Simulation summary

With r2SCAN+rVV10, we obtain for a substitutional Sn impurity at the P site (4-fold site) in triclinic Zn2Sr2P3 in P-1, No. 2 (substituted fraction x = 1/12) (remark: doubtful: it includes the strain energy of another functional's geometry) a substitution energy E_sub of 2.15 eV. Calculations on a substitutional Nb impurity at the Si site in tetragonal tribarium silicate in I4/mcm, No. 140 (substituted fraction x = 1/4) with DFT-r2SCAN yield a substitution energy E_sub of 3.58 eV. With SOGGA, we obtain for Pd substituting for In in zinc-blende InSb in F-43m (1 in 16) (remark: doubtful) a substitution energy E_sub of 0.50 eV. Calculations on a substitutional Sn impurity at the P site in tetragonal Ag5PO4Se in P4/nmm, No. 129 (substituted fraction x = 1/4) with DFT-PBEsol yield a substitution energy E_sub of 5.02 eV. With DFT-PBEsol, we obtain for Pt substituting for Cu in AgCuIn4 in Fmmm (1 in 4) a substitution energy E_sub of -1.31 eV. With PET-MAD-S 1.6 (machine-learned potential), we obtain for Ga substituting for Al in NiAs-type AlAs in P63/mmc (1 in 24) a substitution energy E_sub of 0.72 eV. With MACE-MPA-0 (machine-learned potential), we obtain for a substitutional Se impurity at the S site in monoclinic ZnCu2SiS2Te2 in C2, No. 5 (substituted fraction x = 1/8) a substitution energy E_sub of 0.16 eV. Calculations on a substitutional Bi impurity at the Ge site (next to 4 Si) in orthorhombic SiGe in Imm2, No. 44 (substituted fraction x = 1/16) with DFT (LDA) (remark: doubtful: it includes the strain energy of another functional's geometry) yield a substitution energy E_sub of 1.46 eV. With optB86b-vdW, we obtain for a substitutional Cl impurity at the Br site in tetragonal ytterbium oxide bromide in P4/nmm, No. 129 (substituted fraction x = 1/8) (remark: doubtful: it includes the strain energy of another functional's geometry) a substitution energy E_sub of -0.26 eV. Calculations on Mg substituting for Cd (site 2 of 2) in Cd2HgSe3 in R3 (1 in 8) with PET-OMat-S (machine-learned potential) yield a substitution energy E_sub of -1.21 eV. With PET-OMat-S (machine-learned potential), we obtain for a substitutional In impurity at the Zn site in monoclinic ZnPt4Mg3 in C2/m, No. 12 (substituted fraction x = 1/4) a substitution energy E_sub of 0.22 eV. With DFT (LDA), we obtain for Sn substituting for In (site 2 of 3) in In3Ga3AlSb7 in Cm (1 in 9) (remark: doubtful: it includes the strain energy of another functional's geometry) a substitution energy E_sub of 0.59 eV.